Calculated properties

## the reaction SiH* → H* + Si* on Mo(110) precovered with 6.2 Br per nm², 1.12 nm² cell
optB88-vdW//rev-vdW-DF2 results
remark: not checked against measurements
reaction energy (each species adsorbed separately): -0.07 eV

## Ru (0001), bare, reaction Hf(MeCp)2Me(OMe) → Hf(MeCp)2(OMe)* + Me* (Hf(MeCp)2Me(OMe) = methoxo(methyl)bis(methylcyclopentadienyl)hafnium) at a full inhibitor layer of bis(dimethylamino)dimethylsilane (bound by SiMe2(NMe2)2 → SiC6H17N2* + ½ H2; 1.9 per nm²), supercell area of 1.57 nm²
rev-vdW-DF2//r2SCAN+rVV10 results
remark: not checked against measurements; a product has no bond to the surface, and might desorb; the inhibitors move aside, over an unknown barrier
reaction energy (from the separated reactants to the adsorbed products): 0.43 eV